When Cd2ZrF8·6H2O (C2/c) is calculated with r2SCAN+rVV10, the electron effective mass m_e* at 3° from the (001) normal is 0.56 m_e, the electron effective mass along the b axis is 0.57 m_e and the conduction-band effective mass at 3° from the a axis is 0.58 m_e.

When LuCl3 (C2/m) is calculated with r2SCAN+rVV10, the electron effective mass along the b axis is 0.90 m_e, the electron effective mass along an axis tilted 11 degrees from [101] is 1.1 m_e and the electron effective mass along an axis tilted 14 degrees from [10−1] is 1.9 m_e.

When PdBaF5 (#15) is calculated with DFT (r2SCAN), the m_e* along c is 0.32 m_e, the electron effective mass along the b axis is 26 m_e and the electron effective mass m* parallel to the reciprocal axis a* is 50 m_e.

We ran DFT (r2SCAN) on Pr4Na5Ge4O16F (#82) and found that its m_n* parallel to the (001) plane is 0.47 m_e and its m_e* along c is 0.49 m_e.

When Au2AgKF8 (#82) is calculated with DFT (r2SCAN), the m_n* parallel to the (001) plane is 2.8 m_e.

When Ba4Ti3O10 (Fmm2) is calculated with DFT (r2SCAN), the m_e* along c is 0.72 m_e and the effective mass of electrons along the crystallographic a axis is 1.3 m_e.

We ran r2SCAN+rVV10 on C8H11Br3Ti (#2) and found that its electron effective mass m_e* at 5° from the (001) normal is 9.9 m_e and its electron effective mass along an axis tilted 12 degrees from [110] is 26 m_e.

When RuCuBr6 (#12) is calculated with r2SCAN+rVV10, the m_e* along [101] is 0.63 m_e, the electron effective mass along an axis tilted 5 degrees from [10−1] is 24 m_e and the electron effective mass along the b axis is 26 m_e.

When CrNaCs2Cl6 (#164) is calculated with r2SCAN+U+rVV10, the m_n* parallel to the (001) plane is 3.2 m_e.

We ran DFT (r2SCAN) on RbAlSe2O8 (#147) and found that its m_n* parallel to the (001) plane is 0.60 m_e and its m_e* along c is 0.78 m_e.

When ZrSn2F8 (C2/m) is calculated with r2SCAN+rVV10, the electron effective mass along an axis tilted 29 degrees from [101] is 5.6 m_e, the electron effective mass along the b axis is 6.2 m_e and the electron effective mass along an axis tilted 22 degrees from [10−1] is 9.8 m_e.

When AlHgRbF6 (#149) is calculated with DFT (r2SCAN), the m_n* parallel to the (001) plane is 0.77 m_e and the m_e* along c is 1.3 m_e.

When TaPaIn2O8 (#65) is calculated with DFT (r2SCAN), the electron effective mass along the b axis is 5.9 m_e and the effective mass of electrons along the crystallographic a axis is 17 m_e.

When Mg2PSe (#160) is calculated with DFT (r2SCAN), the m_n* parallel to the (001) plane is 0.27 m_e and the m_e* along c is 0.15 m_e.

We ran r2SCAN+rVV10 on C8H20Br2N2 (#14) and found that its electron effective mass along the b axis is 0.72 m_e, its electron effective mass along an axis tilted 9 degrees from [101] is 1.1 m_e and its electron effective mass along an axis tilted 25 degrees from [10−1] is 7.2 m_e.

We ran DFT (r2SCAN) on Ag2HP3O9 (#2) and found that its electron effective mass m_e* at 13° from the (001) normal is 0.55 m_e, its conduction-band effective mass at 3° from the a axis is 0.62 m_e and its electron effective mass at 12° from the normal to the ac plane is 0.81 m_e.

When ZnCsPS4 (#11) is calculated with r2SCAN+rVV10, the electron effective mass along the b axis is 0.90 m_e, the electron effective mass along a direction 10° from [001] is 1.9 m_e and the effective mass of electrons at an angle of 10° to the normal of the (100) plane is 5.5 m_e.

We ran r2SCAN+rVV10 on Li3K3As2 (#166) and found that its m_n* parallel to the (001) plane is 0.21 m_e and its m_e* along c is 0.25 m_e.

When Rb2RhF5 (P4/mmm) is calculated with DFT (r2SCAN), the m_n* parallel to the (001) plane is 22 m_e and the m_e* along c is 0.27 m_e.

When Fr2LiCr3F12 (R-3m) is calculated with r2SCAN+U, the m_n* parallel to the (001) plane is 2.5 m_e.

When OsCs2S4 (#11) is calculated with r2SCAN+rVV10, the electron effective mass along the b axis is 3.5 m_e, the conduction-band effective mass at 3° from the a axis is 5.7 m_e and the electron effective mass m_e* at 3° from the (001) normal is 11 m_e.

When SrLiCs2Br5 (#36) is calculated with r2SCAN+rVV10, the effective mass of electrons along the crystallographic a axis is 0.35 m_e, the m_e* along c is 0.46 m_e and the electron effective mass along the b axis is 0.52 m_e.

We ran r2SCAN+rVV10 on C16H15Br3S2 (#2) and found that its electron effective mass m_e* at 11° from the (001) normal is 1.6 m_e, its electron effective mass along an axis tilted 16 degrees from [1−10] is 14 m_e and its conduction-band effective mass at 25° from the a axis is 30 m_e.

When PbCa2Rb3Br9 (#164) is calculated with r2SCAN+rVV10, the m_n* parallel to the (001) plane is 0.51 m_e and the m_e* along c is 7.7 m_e.